{"formula": "Sb₃AsSe₆", "sg": "P2₁/m, No. 11", "case": "isolated sheet, number of layers: 2", "xc": "r2SCAN+D4", "electron affinity [eV]": 4.5}